Q: What does DFT-r2SCAN give for Sc7Pt2Te2 (Imm2)?
A: The heat of formation is -1.1 eV atom⁻¹.

Task: estimate the DFT-r2SCAN result for CaBeAs2 (Imm2).
Answer: heat of formation -0.8 eV atom⁻¹

As measured, NbO (Pm-3m) has a formation enthalpy of -406 kJ/mol (298 K).
Task: estimate the DFT-r2SCAN result for NbO (Pm-3m).
Answer: heat of formation -2.2 eV atom⁻¹

Task: estimate the r2SCAN+D4 result for (S4)(BBr4)2 (P-1).
Answer: heat of formation -0.3 eV atom⁻¹

Task: estimate the DFT-PBE result for PdZn (P2_13).
Answer: heat of formation -0.5 eV atom⁻¹

Task: estimate the DFT-r2SCAN result for Sc2SnH2 (I4/mmm).
Answer: heat of formation -0.7 eV atom⁻¹

Task: estimate the DFT-r2SCAN result for Pb2AlBr7 (P1).
Answer: heat of formation -1.1 eV atom⁻¹

Q: What does DFT-r2SCAN give for Cd2P2O7 (C2/m)?
A: The heat of formation is -2.1 eV atom⁻¹.

Task: estimate the DFT-r2SCAN result for Ca2Pd3Be (R-3m).
Answer: heat of formation -0.6 eV atom⁻¹

Task: estimate the DFT-r2SCAN result for Sr2CuGa2O7 (P-42_1m).
Answer: heat of formation -2.0 eV atom⁻¹

Q: What does DFT-r2SCAN give for Li3Sr2CaAs3 (P-6m2)?
A: The heat of formation is -1.2 eV atom⁻¹.

Q: What does r2SCANh give for ordered Hf0.75Ti0.25O2 (Fmm2)?
A: The heat of formation is -3.7 eV atom⁻¹.

Task: estimate the DFT-r2SCAN result for BaAu2P4 (C222).
Answer: heat of formation -0.5 eV atom⁻¹

As measured, KHSO4 (Pbca) has a formation enthalpy of -1160.6 kJ/mol (298.15 K).
Task: estimate the DFT-r2SCAN result for KHSO4 (Pna2_1).
Answer: heat of formation -1.7 eV atom⁻¹

Q: What does DFT-r2SCAN give for chalcopyrite ZnGeSb2?
A: The heat of formation is -0.1 eV atom⁻¹.

Task: estimate the DFT-r2SCAN result for GdTi3(BO3)4 (R32).
Answer: heat of formation -3.0 eV atom⁻¹

Q: What does r2SCAN+rVV10 give for ZrGe3Se3S2 (P3m1)?
A: The heat of formation is -0.7 eV atom⁻¹.

Task: estimate the r2SCAN+U result for Ba3Y2Fe3O12 (P1).
Answer: heat of formation -2.6 eV atom⁻¹

Q: What does r2SCAN+rVV10 give for Cs2Ag2CrS4 (Ibam)?
A: The heat of formation is -0.9 eV atom⁻¹.

Q: What does r2SCAN+rVV10 give for NaCaC9 (P-3m1)?
A: The heat of formation is 0.0 eV atom⁻¹.

Task: estimate the DFT-PBE result for YCoH3 (Cmcm).
Answer: heat of formation -0.5 eV atom⁻¹

Task: estimate the DFT-r2SCAN result for BaMg3SiN4 (P-1).
Answer: heat of formation -1.1 eV atom⁻¹

Task: estimate the DFT-r2SCAN result for SrHgSiTe4 (C2).
Answer: heat of formation -0.7 eV atom⁻¹

Q: What does DFT-r2SCAN give for KCuCrF6 (P-1)?
A: The heat of formation is -2.7 eV atom⁻¹.

Q: What does DFT-r2SCAN give for NbCoB (P4/nmm)?
A: The heat of formation is -0.5 eV atom⁻¹.

Task: estimate the r2SCAN+rVV10 result for ThIBr (P63/mmc).
Answer: heat of formation -1.4 eV atom⁻¹

Task: estimate the DFT-r2SCAN result for Cu4Au2O7 (C2).
Answer: heat of formation -0.5 eV atom⁻¹

Measurements on CaCN2 (R-3m) find a formation enthalpy of -83.8 kcal/mol (298 K).
Task: estimate the DFT-PBE result for CaCN2 (R-3m).
Answer: heat of formation -0.9 eV atom⁻¹

When SnBr2 (Pnma) is measured, the formation enthalpy is -256.9 kJ/mol (298 K).
Q: What does r2SCAN+rVV10 give for SnBr2 (Pnma)?
A: The heat of formation is -0.8 eV atom⁻¹.

Q: What does r2SCAN+rVV10 give for RbCrTi3O8 (P1)?
A: The heat of formation is -3.1 eV atom⁻¹.

Q: What does DFT-r2SCAN give for BaHg3Tl (I4mm)?
A: The heat of formation is -0.4 eV atom⁻¹.

Q: What does DFT-r2SCAN give for ReNiSi (P-62m)?
A: The heat of formation is -0.4 eV atom⁻¹.